Computed values

With BEEF-vdW, we obtain for tetragonal La₂Ni₂GeSi (P4mm) a DOS near EF (about ±0.4 eV) of 0.910 states/eV per atom.
With HSE06, we obtain for tetragonal Al₂PBi (I-42d) a cell volume per atom of 25.4 Å3/atom.
Calculations on a (11-20)-oriented rhombohedral YRhAl₄Ge₂ surface (R-3m) (d_slab = 8.2 Å) with HSEsol yield a work function of 3.97 eV.
Calculations on Ta2CN (P-6m2) with r²SCAN yield a lattice constant a of 2.990 Å, a lattice constant c of 11.48 Å, a density of 14.50 g/cm^3, a mean distance to the closest neighbouring atom of 2.222 Å and a min. internuclear distance of 2.213 Å.
With r2SCAN+D3(BJ), we obtain for monoclinic HfZr₄SSe₉ (Cm) a mean interatomic distance between hafnium and its 6 nearest neighbouring atoms of 2.627 Å and a mean interatomic distance between zirconium and its 6 nearest neighbouring atoms of 2.682 Å.
Calculations on a neutral Ga monovacancy (V_Ga) (site 7 of 7) in rhombohedral Ga₇PAs₆ (R3m) (42-atom supercell, referenced to the pure elements) with r²SCAN (remark: doubtful) yield a formation enthalpy of 3.67 eV.
Calculations on a Ti-on-Ca substitution (Ti_Ca) in cubic CaCu₄In (F-43m) (1/4 substitution) with LDA (remark: doubtful: it includes the strain energy of another functional's geometry) yield an energy of substitution of 0.35 eV.
Calculations on a neutral S monovacancy (V_S) (site 2 of 3) in rhombohedral In₂Ga₂S₃Se (R3m) (calculated in a cell of 32 atoms) with r2SCANh yield a calculated max. energy gap near EF of 1.129 eV and a calculated E_gap (HOMO-LUMO) of 1.129 eV.
Calculations on a (11-20)-oriented hexagonal LiBaP surface (P-6m2) (d_slab = 13.1 Å) with r²SCAN yield a CBM depth below vacuum of 1.84 eV.
Calculations on a Nb-on-vanadium substitution (Nb_V) in TaV₂ Laves phase (Fd-3m) (1/16 substitution) with PET-OMat-S (machine-learned potential) yield an energy of substitution of 0.48 eV.
Calculations on the (10-10) surface of Y3Ni2AuIn3 (P-62m) (13.0 Å film) with PET-OMat-S (machine-learned potential) yield a surface formation energy of 1.16 J/m^2.
Calculations on monoclinic Sr₅SnS₆ (C2/m) with HSE06 yield an enthalpy of formation of -1.97 eV/atom.
With HISS, we obtain for the (100) surface of GaB4As5 (Imm2) (3.5 Å film) a calculated Eg of 2.41 eV.
With HLE17, we obtain for a Mg-on-Si substitution (Mg_Si) in hexagonal silica (SiO₂) (P6₃22) (1/12 substitution) a net spin magnetic moment per cell of 1.994 μB and a largest on-site spin moment of 0.421 μB.
With PBEsol, we obtain for a neutral Sb-on-Al antisite (Sb_Al) (site 7 of 7) in triclinic Al₇As₂Sb₅ (P1) (calculated in a cell of 42 atoms) a calculated E_gap (HOMO-LUMO) of 0.000 eV.
With PBEsol, we obtain for a S-on-O substitution (S_O) (4-fold site) in orthorhombic gadolinium nickelate (GdNiO₃) (Pnma) (1/24 substitution) an energy of substitution of 3.25 eV.
Calculations on the (001) surface of Mn2Fe (C2/c) (3.9 Å film) with r²SCAN yield a work function of 5.11 eV.
With HSEsol, we obtain for orthorhombic Ta₃W₂Mo (Cmmm) a DOS near EF (about ±0.4 eV) of 0.629 states/eV per atom.
With PBEsol, we obtain for the (11-20) surface of InGa4PSb4 (R3m) (6.4 Å film) (remark: doubtful: the gap is so narrow that the bands may be crossed or inverted) a calculated direct band gap of 0.307 eV.
With PBEsol, we obtain for a Si-on-Bi substitution (Si_Bi) in monoclinic Ba₂In₂Bi₂P (C2/m) (1/8 substitution) a DOS near EF (about ±0.4 eV) of 0.305 states/eV per atom.
Calculations on cubic Fr₂NiCl₆ (Fm-3m) with PBEsol (remark: doubtful) yield a hole effective mass (harmonic mean over directions) of 2.861 m0.
Calculations on a (110) surface slab of PdAu₈ (~12 Å thick ({100} of the parent cubic lattice), outermost Au replaced by Li) with HSE06 yield a DOS near EF (about ±0.2 eV) of 0.245 states/eV per atom.
Calculations on the (010) surface of MgPdF4 (Cmmm) (6.7 Å film) with HISS (remark: doubtful: it includes the strain energy of another functional's geometry) yield a surface formation energy of 0.49 J/m^2.
Calculations on orthorhombic Nb₃CoRu₂Si₃ (Amm2) with r²SCAN yield a density of 8.099 g/cm^3, a mean distance to the closest neighbouring atom of 2.462 Å, a lattice constant a of 3.742 Å, a lattice constant b of 10.97 Å, a lattice constant c of 6.235 Å and a mean interatomic distance between ruthenium and its 12 nearest neighbouring atoms of 2.719 Å.